Simulation summary

LaB₂ (P6/mmm, hexagonal), (112̄0) biaxial strain, ε = -1.5%
functional: PET-MAD-S 1.6 (machine-learned potential)
strain energy E_s: 5.814 meV/atom
mean in-plane stress σ_∥ (positive = tensile): -4.644 GPa

Sr2ZrTiO6 (I4/m), +1.5% biaxial strain in the (110) plane
functional: rigid-ion Morse (force field)
strain energy E_s: 5.456 meV/atom
mean in-plane stress σ_∥ (positive = tensile): 4.313 GPa